DFT results

rev-vdW-DF2 run on β-Si3N4(0001) with 6.0 OH and 6.0 NH per nm², ordered monolayer of the silanetriol C18H40O3Si (O-H* + R-Si(OH)3 → O-Si(OH)2R* + H2O, R = octadecyl), 4 molecules per nm², 2 per cell (remark: the silanes aren't cross-linked) finished: count of tail torsion angles in the gauche state = 0 per cell, average number of bonds to the surface = 1 per molecule, average distance from the adsorbate's Si to the surface O atoms it is bonded to = 1.64 angstrom
rev-vdW-DF2 run on dimerized Ge(100)-(2×1) with each dimer atom's dangling bond saturated by one H, ordered monolayer of the alkene C6H12 (Ge-H* + R-CH=CH2 → Ge-CH2CH2R*, R = butyl), 3.13 molecules per nm², 1 per cell finished: count of tail torsion angles in the gauche state = 0 per cell, average number of bonds to the surface = 1 per molecule, C(molecule)–Ge(surface) bond length = 2.00 angstrom
rev-vdW-DF2 run on bare wurtzite ZnO(10-10), ordered monolayer of the thiol C4H10S (R-SH → RS* + H*, R = butyl, H* on a surface anion), 3.98 molecules per nm², 2 per cell finished: count of tail torsion angles in the gauche state = 0 per cell, average number of bonds to the surface = 1.5 per molecule, average distance from the adsorbate's S to the surface Zn atoms it is bonded to = 2.35 angstrom
rev-vdW-DF2 run on clean Cu2O(111) surface, ordered monolayer of the carboxylic acid C7H5F9O2 (R-COOH → RCOO* + H*, R = 1H,1H,2H,2H-perfluorohexyl, H* on a surface anion), 1.61 molecules per nm², 1 per cell (remark: a non-stoichiometric surface may be more stable; includes a rearrangement of the surface) finished: count of tail torsion angles in the gauche state = 0 per cell, average number of bonds to the surface = 1 per molecule, O(molecule)–Cu(surface) bond length = 1.85 angstrom